First-principles data

Crystal & Symmetry & Theory & Result \\
\hline
triclinic Hf$_2$ON$_2$ & #1 & r2SCAN+SOC & spin splitting of the valence band 24 meV; conduction-band spin splitting 0.00 meV; coefficient α of the linear-in-k spin splitting in the conduction band 0.07 eV Å \\
InSI & P21/c & r2SCAN+SOC & spin splitting of the valence band 0.00 meV; valence-band linear Rashba/Dresselhaus spin-splitting coefficient 0.00 eV Å; conduction-band spin splitting 0.00 meV; coefficient α of the linear-in-k spin splitting in the conduction band 0.00 eV Å \\
monoclinic xenon fluoride nitrate & #14 & r2SCAN+SOC & spin splitting of the valence band 0.00 meV; valence-band linear Rashba/Dresselhaus spin-splitting coefficient 0.00 eV Å; conduction-band spin splitting 0.00 meV; coefficient α of the linear-in-k spin splitting in the conduction band 0.00 eV Å \\
tetragonal francium magnesium antimonide (FrMgSb) & #129 & r2SCAN+SOC & spin splitting of the valence band 0.00 meV; valence-band linear Rashba/Dresselhaus spin-splitting coefficient 0.00 eV Å; conduction-band spin splitting 0.00 meV; coefficient α of the linear-in-k spin splitting in the conduction band 0.00 eV Å \\
trigonal CsRbSeS & #156 & r2SCAN+SOC & spin splitting of the valence band 16 meV; valence-band linear Rashba/Dresselhaus spin-splitting coefficient 0.12 eV Å; conduction-band spin splitting 0.00 meV \\
orthorhombic RbSr$_2$SbO$_5$ & #71 & r2SCAN+SOC & spin splitting of the valence band 0.00 meV; valence-band linear Rashba/Dresselhaus spin-splitting coefficient 0.00 eV Å; conduction-band spin splitting 0.00 meV; coefficient α of the linear-in-k spin splitting in the conduction band 0.00 eV Å \\
triclinic C$_{16}$H$_{24}$B$_2$P$_2$ & #2 & r2SCAN+SOC & spin splitting of the valence band 0.00 meV; valence-band linear Rashba/Dresselhaus spin-splitting coefficient 0.00 eV Å; conduction-band spin splitting 0.00 meV; coefficient α of the linear-in-k spin splitting in the conduction band 0.00 eV Å \\
tetragonal rubidium barium protactinium sulfide (Rb$_2$BaPa$_2$S$_7$) & #139 & r2SCAN+SOC & spin splitting of the valence band 0.00 meV; valence-band linear Rashba/Dresselhaus spin-splitting coefficient 0.00 eV Å; conduction-band spin splitting 0.00 meV; coefficient α of the linear-in-k spin splitting in the conduction band 0.00 eV Å \\
orthorhombic C$_{13}$H$_{12}$S$_2$ & #18 & r2SCAN+SOC & spin splitting of the valence band 7 meV; valence-band linear Rashba/Dresselhaus spin-splitting coefficient 0.08 eV Å; conduction-band spin splitting 0.00 meV \\
RbTlRuBr6 & P312 & r2SCAN+SOC & spin splitting of the valence band 67 meV; valence-band linear Rashba/Dresselhaus spin-splitting coefficient 0.37 eV Å; conduction-band spin splitting 29 meV; coefficient α of the linear-in-k spin splitting in the conduction band 0.20 eV Å \\
triclinic C$_{18}$H$_{24}$MgN$_2$O$_{10}$ & #2 & r2SCAN+SOC & spin splitting of the valence band 0.00 meV; valence-band linear Rashba/Dresselhaus spin-splitting coefficient 0.00 eV Å; conduction-band spin splitting 0.00 meV; coefficient α of the linear-in-k spin splitting in the conduction band 0.00 eV Å \\
wakefieldite (yttrium orthovanadate) & - & r2SCAN+SOC & spin splitting of the valence band 0.00 meV; valence-band linear Rashba/Dresselhaus spin-splitting coefficient 0.00 eV Å; conduction-band spin splitting 0.00 meV; coefficient α of the linear-in-k spin splitting in the conduction band 0.00 eV Å \\